Simulation summary

Formula, Symmetry, Case, Functional, Remark, Result
clean Ir(111), -, "band of the bend of SiH bonded to three Ir (the lower in wavenumber of 2 such; one mode per cell) at the reacting site after the step SiH2Cl* → SiH2* + Cl* (earlier: SiH2Cl2 dissociates at its bond to Cl), cell area 1.0 nm²", r2SCAN+rVV10, "such values missed their lab check in r2SCAN+rVV10; one H had left the Si atom beforehand, which the equation doesn't show; the product may have lower forms", vibrational frequency in the harmonic approximation 527 cm-1; harmonic frequency with H replaced by D 383 cm-1
(101) surface of α-cristobalite SiO₂ with 4.9 Q³ silanols/nm², -, "band of the O-H stretch of weakly hydrogen-bonded OH bonded to Ru and Si (one mode per cell) at the reacting site after the step Ru(chd)(CO)3 → Ru(chd)(CO)2* + CO (chd = 1,3-cyclohexadiene), cell area 1.6 nm²", rev-vdW-DF2, such values missed their lab check in r2SCAN+rVV10; the product may have lower forms, vibrational frequency in the harmonic approximation 3510 cm-1
"hydroxylated monoclinic HfO2(-111), with 2.3 terminal OH and 2.3 bridging OH per nm²", -, "band of the O-H stretch of OH bonded to Hf (one mode per cell) at the reacting site before the step O-H* + AlEt3 → O-AlEt2* + C2H6, 1.3 nm² cell", rev-vdW-DF2, such values missed their lab check in r2SCAN+rVV10, vibrational frequency in the harmonic approximation 3684 cm-1
2×2 In₀.₅Ga₀.₅P(001) surface under H coverage, -, "loss peak (mostly the P-H stretch of PH bonded to Ga, In and P) in the infrared difference spectrum (after less before, reacting groups only, field normal to the surface, 20 cm-1 line width) of the step Zn(CH3)2(g) + H* → ZnCH3* + CH4(g) (at a surface P atom; with one H on each dimer), cell area 1.3 nm²", r2SCAN+rVV10, the product may have lower forms, vibrational frequency in the harmonic approximation 2398 cm-1
ZB gallium monoarsenide, -, "B–vacancy complex (B_Ga–V_As), charge +1, Cs symmetry, local vibrational mode: the highest of 3", RPBE at r2SCAN's lattice, -, "harmonic mode frequency ω (64-site supercell, Brillouin zone sampled at one point) 642 cm-1"
"hydroxylated monoclinic ZrO2(001), with 7.5 bridging OH per nm²", -, "loss peak (mostly the O-H stretch of hydrogen-bonded OH bonded to two Zr) in the infrared difference spectrum (after less before, reacting groups only, field normal to the surface, 20 cm-1 line width) of the step O-H* + HfCl4 → O-HfCl3* + HCl, 1.1 nm² cell", r2SCAN+rVV10, such values missed their lab check in r2SCAN+rVV10; the product may have lower forms, vibrational frequency in the harmonic approximation 3542 cm-1
wurtzite gallium mononitride, P6₃mc, "In–Be complex (In_Ga–Beᵢ), charge +2, Cs symmetry, local vibrational mode: the 2nd highest of 5", r2SCAN, -, vibrational frequency in the harmonic approximation 828 cm-1
amorphous Si₃N₄ slab bearing 4.3 NH₂ and 4.3 NH per square nanometer of surface, -, "band of the wag of NH2 bonded to Si (mixed with the rock of CH3 bonded to Si; the lower in wavenumber of 2 such; one mode per cell) at the reacting site after the step N-H* + SiMe3(NMe2) → N-SiMe3* + HNMe2, cell area 1.2 nm²", r2SCAN+rVV10, "such values missed their lab check in r2SCAN+rVV10; one small patch, and a learned potential made the glass; the product may have lower forms; less sure, as it couples to atoms that were held", vibrational frequency in the harmonic approximation 660 cm-1
A-type lanthanum(III) oxide, -, "Hf–H complex (Hf_La–Hᵢ), charge 0, at a 4-fold site of O, Cs symmetry, local vibrational mode: the 3rd highest of 5", HSE06 at r2SCAN's lattice, -, "harmonic mode frequency ω (70-site supercell, Brillouin zone sampled at one point) 835 cm-1"
(0001)-oriented α-Al₂O₃ with a hydroxylated surface (15.3 bridging OH sites/nm²), -, "band of the symmetric Mo-Cl stretch of Cl bonded to Mo (mixed with the motion of the slab's own bonds; skeletal bend at Mo bonded to three Cl and two O; one mode per cell) at the reacting site after the step O-MoCl4* + H2O → O-MoCl3(OH)* + HCl (earlier: MoCl5 binds at O-H and loses Cl as HCl), cell area 1.4 nm²", r2SCAN+rVV10, "such values missed their lab check in r2SCAN+rVV10; the product may have lower forms; less sure, as it couples to atoms that were held", vibrational frequency in the harmonic approximation 356 cm-1; harmonic frequency with H replaced by D 357 cm-1
otherwise H-saturated Si(110) surface, -, "band of the Si-H stretch of SiH bonded to three Si (2 modes per cell) at the reacting site after the step Br* + H* → HBr(g) (at two bonded surface atoms (Ge-Br and Ge-H)), cell area 1.3 nm²", r2SCAN+rVV10, the product may have lower forms, harmonic freq. (intensity-weighted avg.) 2141 cm-1; 0→1 transition wavenumber (Morse oscillator estimate) 2061 cm-1; harmonic frequency with H replaced by D 1540 cm-1
Ge(100)-(2×1):H with one H bonded to each Ge of every dimer, -, "band of the antisymmetric C-H stretch of CH3 bonded to C (2 modes per cell) at the reacting site after the step Ge-H* + Hf(NEtMe)4 → Ge-NEtMe* + HfH(NEtMe)3, cell area 1.3 nm²", PBEsol, the product may have lower forms, harmonic freq. (intensity-weighted avg.) 3031 cm-1
clean Ru(0001), -, "band of the C-C stretch of CH bonded to two C and two Ru (mixed with the bend of CH bonded to two C and Ru; the higher in wavenumber of 2 such; one mode per cell) at the reacting site after the step RuCp2 → C10H9Ru* + H* (RuCp2 dissociates at a C-H bond of a ring), cell area 1.0 nm²", PBEsol, such values missed their lab check in r2SCAN+rVV10; the product may have lower forms, vibrational frequency in the harmonic approximation 972 cm-1
alpha-quartz GeO2, P3121, "Hf on Ge's site next to Si on Ge's site, charge 0, C1 symmetry, local vibrational mode: the highest of 9", RPBE at r2SCAN's lattice, "its lab check passed, but had no case like this; may lie within the host's longitudinal optical band", vibrational frequency in the harmonic approximation 999 cm-1
4H-carborundum, -, "B–Be complex (B_Si–Be_Si), 4H polytype, charge -1, C1 symmetry, local vibrational mode: the 2nd highest of 3, mostly of atoms other than the defect's B and Be, in a phonon gap", HSE06 at r2SCAN's lattice, "its lab check passed, but had no case like this", vibrational frequency in the harmonic approximation 719 cm-1
bare (010) surface of β-Ga₂O₃, -, "gain peak (mostly the antisymmetric deformation of CH3 bonded to Si; the lower in wavenumber of 2 such) in the infrared difference spectrum (after less before, reacting groups only, field normal to the surface, 20 cm-1 line width) of the step SiMe3(NMe2) → SiMe3* + NMe2*, cell area 1.4 nm²", r2SCAN+rVV10, such values missed their lab check in r2SCAN+rVV10; the product may have lower forms, vibrational frequency in the harmonic approximation 1442 cm-1